First-principles data

VPd₅Si in #123, with the lattice vectors of TiPd₅Si | DFT-PBEsol | K0 187 GPa
C₂₂H₁₂Te₄ in #2 | r2SCAN+D3(BJ) | K0 11 GPa